DFT (PBEsol) predicts that a sheet of Sn2SSe3 has an average nearest-neighbor distance ⟨d_NN⟩ of 2.647 Å, a vertical height h between the lowest and highest atoms of 3.208 Å, an a of 3.766 Å, a b of 6.515 Å and a mean Sn-site bond distance (CN = 6) of 2.675 Å.